Q: What does r2SCAN give for the (011) surface of HfZrO (space group P21/c)?
A: The surface energy is 1.8 J/m2.

Task: estimate the r2SCAN result for the (121) surface of Li6Pd5As (space group P2/m).
Answer: surface energy 1.0 J/m2